Compound & Symmetry & Method & Result \\
\hline
LiTlY$_{2}$S$_{4}$ & Cmcm & r²SCAN & mean Bader basin volume (Li) 3.2 Å³; mean Bader basin volume (Tl) 29.8 Å³; mean Bader basin volume (Y) 14.7 Å³; mean Bader basin volume (S) 31.5 Å³ \\
barite-type RaSO$_{4}$ & - & r²SCAN & mean Bader basin volume (Ra) 27.1 Å³; mean Bader basin volume (S) 3.5 Å³; mean Bader basin volume (O) 15.6 Å³ \\
Au$_{2}$SnTe$_{3}$ & P$\bar{3}$m1 & r2SCAN+rVV10 & mean Bader basin volume (Au) 23.4 Å³; mean Bader basin volume (Sn) 22.9 Å³; mean Bader basin volume (Te) 28.3 Å³ \\
C14 TaV$_{2}$ & - & r²SCAN & mean Bader basin volume (Ta) 18.0 Å³; mean Bader basin volume (V) 13.4 Å³ \\